| compound | space group | system | functional | result |
|---|---|---|---|---|
| Sr2H2ClBr | P4mm | +1.6% uniaxial strain along [100] | PW91 | energy relative to the unstrained cell 0.772 meV/atom; uniaxial stress, positive in tension 0.778 GPa |
| PtCuGa6 | P-6m2, no. 187 | - | GGA-PBEsol | density 8.425 g/cm³; mean distance to the nearest neighbour 2.574 Å; lattice constant a 4.355 Å; lattice constant c 8.122 Å; mean distance from the Pt site to its 11 nearest neighbours 2.759 Å |